Calculated properties

formula & symmetry & system & theory & linear-response Curie temperature T_C [K] \\
\hline
Fe5As4 & No. 87 & transition: Curie & r2SCAN linear response, Monte Carlo & 782 \\